Compound & Symmetry & Case & Functional & Remark & Substitution energy [eV] \\
\hline
Zr$_5$Si$_3$ & P$\bar{3}$1m, trigonal & Ge$_{Si}$ center, 1 in 18 & r2SCAN+SOC & doubtful: it includes the strain energy of another functional's geometry & -0.02 \\
tetragonal AgInSe$_2$ & - & Tl$_{In}$ center, 1 in 8 & TM & doubtful: it includes the strain energy of another functional's geometry & 1.00 \\
ScAsTe & P4/nmm, tetragonal & Si$_{As}$ center, 1 in 8 & DFT-HSE06 & doubtful & 0.76 \\
Nb$_2$Cr$_3$Co & R$\bar{3}$m, rhombohedral & Fe$_{Co}$ center, 1 in 4 & GAM & doubtful: it includes the strain energy of another functional's geometry & -0.70 \\
Ta$_2$RuPt & I4/mmm, tetragonal & Mo$_{Ru}$ center, 1 in 8 & DFT-HSE06 & - & 1.32 \\
Ti2NbRu6Al3 & P-3m1 & Ta substituting for Nb, 1 in 4 & DFT-r2SCAN & - & -0.31 \\
PdAl2 & Fm-3m & Fe substituting for Pd, 1 in 16 & DFT-PBEsol & doubtful & 1.80 \\
hexagonal BaFeO$_3$ & - & Na$_{Ba}$ center (site 2 of 2), 1 in 6 & r2SCAN+rVV10 & doubtful: it includes the strain energy of another functional's geometry & 4.29 \\